| formula | symmetry | system | functional | remark | enthalpy of formation [eV/atom] | expt. |
|---|---|---|---|---|---|---|
| silver titanium tungsten oxide (Ag$_2$TiWO$_6$) | R3 | - | r2SCAN+rVV10 | doubtful: it includes the strain energy of another functional's geometry | -2.02 | - |
| antiperovskite Lu3AlC | Pm-3m | - | PET-MAD-S 1.6 (machine-learned potential) | - | -0.59 | - |
| intermetallic Y$_2$AuCu | Pmc2$_1$ | - | TM | doubtful: it includes the strain energy of another functional's geometry | -0.48 | - |
| Co4Pd | I4/mmm | - | PET-OMat-S (machine-learned potential) | - | 0.04 | - |
| HgMg6Te7 | I-4m2 | - | PBEsol | - | -0.72 | - |
| Mo3C2 | P4/mbm | - | r2SCAN | - | 0.24 | Mo3C2 (phase not stated): formation enthalpy -64 kJ/mol |
| SnSiC2 | Pmm2 | - | rev-vdW-DF2 | - | 0.70 | - |
| intermetallic W$_3$Ir | Pm$\bar{3}$n | - | HSE06 | doubtful: it includes the strain energy of another functional's geometry | 0.02 | - |
| scandium ruthenium selenide (Sc$_6$RuSe$_2$) | P$\bar{6}$2m | - | HSE06 | doubtful: it includes the strain energy of another functional's geometry | -0.94 | - |
| CuSnCl3 | Pm | - | PBEsol | - | -0.78 | - |
| SnMgSTe | Amm2 | - | HSE06 | doubtful: it includes the strain energy of another functional's geometry | -0.63 | - |
| RbHSe | P2$_1$/m | - | BEEF-vdW | - | -0.72 | - |
| RuMn2Al3 | P4/mmm | - | optPBE-vdW | - | -0.38 | - |
| TaRu2Ni3Al4 | P4mm | - | LDA | doubtful: it includes the strain energy of another functional's geometry | -0.59 | - |
| Au$_3$PSe$_4$ | Pmn2$_1$ | - | optB88-vdW | doubtful: it includes the strain energy of another functional's geometry | 0.09 | - |
| intermetallic Sr$_2$In | P$\bar{6}$2m | - | PBEsol | - | -0.31 | - |
| Mo$_2$NbSe$_2$Te$_4$ | P3m1 | - | PBEsol | doubtful: it includes the strain energy of another functional's geometry | -0.41 | - |
| Pd2CuSn | Pmmm | - | PBEsol | - | -0.37 | - |
| SrGa2AsPO7 | #146 | - | SevenNet-0+D3(BJ) (machine-learned potential) | - | -1.98 | - |
| intermetallic Au$_3$Ga$_2$ | P$\bar{3}$m1 | - | PET-MAD-S 1.6 (machine-learned potential) | - | -0.14 | - |
| CdMg$_2$Se$_2$Te | Cmc2$_1$ | - | LDA | doubtful: it includes the strain energy of another functional's geometry | -0.89 | - |
| intermetallic Sc$_4$AgNi$_2$Mg | R$\bar{3}$m | - | r2SCAN+rVV10 | - | -0.24 | - |
| LaBa$_2$SbO$_6$ | Fm$\bar{3}$m | - | SevenNet-l3i5 (machine-learned potential) | - | -2.62 | - |
| intermetallic LaPd$_5$ | F$\bar{4}$3m | - | r2SCAN | - | -0.53 | - |
| intermetallic ThPb | I4$_1$/amd | - | PBEsol+SOC | - | -0.30 | - |
| palladium tin selenide (PdSnSe$_4$) | C2/m | starting from the C2/m structure | r2SCAN | doubtful: it includes the strain energy of another functional's geometry | -0.37 | - |
| ordered GeS$_{0.5}$Se$_{0.5}$ | P4/mmm | - | PBEsol | - | -0.26 | - |
| ordered SiS$_{0.5}$Se$_{1.5}$ | C2/m | ordering with C2/m symmetry, 50% of pairs unlike | r2SCAN+D3(BJ) | - | -0.57 | - |
| Nb$_2$WS$_4$Se$_2$ | P3m1 | - | r2SCAN+D3(BJ) | - | -1.04 | - |
| hafnium zirconium palladium arsenide (HfZr$_2$Pd$_4$As$_4$) | Pm | - | HSE06 | doubtful: it includes the strain energy of another functional's geometry | -1.05 | - |
| strontium tantalum bromide (SrTaBr$_7$) | P2$_1$/m | - | r2SCAN | - | -1.56 | - |
| manganese rhodium phosphide (Mn$_2$Rh$_3$P) | P$\bar{3}$m1 | - | vdW-DF-C09 | - | -0.23 | - |